HSE06 hybrid DFT gives SiSn (Iba2) an average volume per atom of 24.4 A^3/atom.
r2SCAN+rVV10+SOC predicts that BeHgMg2S4 (R3m) has a calculated Eg^dir of 1.738 eV.
revTPSS predicts that MgCdS2 (R3m) has an average volume per atom of 24.3 A^3/atom.
PBEsol+U gives Dy2CuAu (Fm-3m) a net magnetization of 2.45 μB per atom.